| Crystal | Space group | Case | Functional | Result |
|---|---|---|---|---|
| TaW6(10-10) | R-3, #148 | film thickness 6.8 Å | GGA-PBEsol | vacuum work function 4.6 eV |
| AuCuSn2 | P-1, #2 | point defect As_Sn (site 3 of 3), 1 in every 12 substituted | vdW-DF-cx | DOS near E_F (about ±0.4 eV) 0.371 states/eV per atom |
| Ni3Sn2Bi | Cmcm, #63 | - | r2SCAN meta-GGA | average volume per atom 18 Å³/atom |
| Ca2Pt3InAl4 | P-4m2, #115 | point defect Y_Ca, 12.5% Y doping | r2SCAN meta-GGA | lattice parameter a 4.237 angstrom; cell parameter along the c axis 10.86 angstrom; mean dopant-site bond length (CN = 16) 3.331 angstrom; volumetric strain based on volume per atom -0.252 % |
| TiPdZnAl | F-43m, #216 | neutral point defect Ti_Pd, 32-atom supercell, referenced to the pure elements | GGA-PBEsol | energy of formation 1.2 eV |
| CuGaSnSe4 | I-4, #82 | neutral point defect Cu_Ga, 35-atom supercell, referenced to the pure elements | PET-OMAD-S (machine-learned potential) | energy of formation 1.6 eV |
| Ga2SnI6 | R3 | Bi substituting for Sn, 1 in 4 | r²SCAN+D3(BJ) | lattice parameter a 7.374 angstrom; cell parameter along the c axis 23.28 angstrom; mean dopant-site bond length (CN = 6) 3.277 angstrom; volumetric strain based on volume per atom 0.048 % |
| YLuS2Te | C2 | - | HSE06 hybrid DFT | calculated VBM–CBM gap 2.5 eV |